Calculated properties

## intermetallic ScMnPb in No. 194
PBEsol+DMFT results
maximum dynamically screened moment of a d shell in the paramagnetic state: 3.463 Bohr magnetons
largest instantaneous d-shell moment m_inst: 3.608 Bohr magnetons

## cobalt aluminum lead silicide Co2Al2PbSi in No. 74, in the Co2Al2SiGe lattice
PBEsol+DMFT results
maximum dynamically screened moment of a d shell in the paramagnetic state: 0.202 Bohr magnetons
largest instantaneous d-shell moment m_inst: 1.306 Bohr magnetons
mass enhancement m*/m: 1.366

## RuAl3 in Pm-3n
PBEsol+DMFT results
maximum dynamically screened moment of a d shell in the paramagnetic state: 0.062 Bohr magnetons
largest instantaneous d-shell moment m_inst: 1.404 Bohr magnetons
mass enhancement m*/m: 1.072

## L12 AgPd3, -0.75% isotropic strain within the (001) plane
PBEsol+DMFT results
maximum dynamically screened moment of a d shell in the paramagnetic state: 0.095 Bohr magnetons
largest instantaneous d-shell moment m_inst: 0.684 Bohr magnetons
mass enhancement m*/m: 1.191

## RhPdO2 in R-3m, -2% uniaxial strain along [11-20]
PBEsol+DMFT results
maximum dynamically screened moment of a d shell in the paramagnetic state: 0.105 Bohr magnetons
largest instantaneous d-shell moment m_inst: 1.033 Bohr magnetons
mass enhancement m*/m: 1.276

## niobium trialuminide in No. 166
PBEsol+DMFT results
maximum dynamically screened moment of a d shell in the paramagnetic state: 0.097 Bohr magnetons
largest instantaneous d-shell moment m_inst: 1.704 Bohr magnetons
mass enhancement m*/m: 1.073

## Ti3Mn2Fe in P4/mmm
PBEsol+DMFT results
maximum dynamically screened moment of a d shell in the paramagnetic state: 0.423 Bohr magnetons
largest instantaneous d-shell moment m_inst: 1.942 Bohr magnetons
mass enhancement m*/m: 1.388

## Ni2SiO4 in Fd-3m, +3% biaxial strain in the (111) plane
PBEsol+DMFT results
maximum dynamically screened moment of a d shell in the paramagnetic state: 1.892 Bohr magnetons
largest instantaneous d-shell moment m_inst: 1.921 Bohr magnetons

## nickel arsenide Ni2As in No. 225
PBEsol+DMFT results
maximum dynamically screened moment of a d shell in the paramagnetic state: 0.089 Bohr magnetons
largest instantaneous d-shell moment m_inst: 1.002 Bohr magnetons
mass enhancement m*/m: 1.402

## titanium zinc carbide Ti2Zn2C in No. 166
PBEsol+DMFT results
maximum dynamically screened moment of a d shell in the paramagnetic state: 0.078 Bohr magnetons
largest instantaneous d-shell moment m_inst: 1.590 Bohr magnetons
mass enhancement m*/m: 1.088

## ilmenite-type MnZnO3
PBEsol+DMFT results
maximum dynamically screened moment of a d shell in the paramagnetic state: 2.950 Bohr magnetons
largest instantaneous d-shell moment m_inst: 3.146 Bohr magnetons

## ordered Ba0.5Ca0.5RhGe in No. 99
PBEsol+DMFT results
maximum dynamically screened moment of a d shell in the paramagnetic state: 0.000 Bohr magnetons
largest instantaneous d-shell moment m_inst: 1.159 Bohr magnetons
mass enhancement m*/m: 1.027

## WVCN in No. 31, in the NbWCN lattice
PBEsol+DMFT results
maximum dynamically screened moment of a d shell in the paramagnetic state: 0.039 Bohr magnetons
largest instantaneous d-shell moment m_inst: 1.735 Bohr magnetons
mass enhancement m*/m: 1.166

## titanium ruthenium aluminum nitride Ti4RuAlN2 in No. 187
PBEsol+DMFT results
maximum dynamically screened moment of a d shell in the paramagnetic state: 0.103 Bohr magnetons
largest instantaneous d-shell moment m_inst: 1.554 Bohr magnetons
mass enhancement m*/m: 1.159

## Ti3CN2 in No. 71
PBEsol+DMFT results
maximum dynamically screened moment of a d shell in the paramagnetic state: 0.087 Bohr magnetons
largest instantaneous d-shell moment m_inst: 1.449 Bohr magnetons
mass enhancement m*/m: 1.136

## Mg6Zr2NbPb3 in C2/m
PBEsol+DMFT results
maximum dynamically screened moment of a d shell in the paramagnetic state: 0.539 Bohr magnetons
largest instantaneous d-shell moment m_inst: 1.902 Bohr magnetons
mass enhancement m*/m: 1.171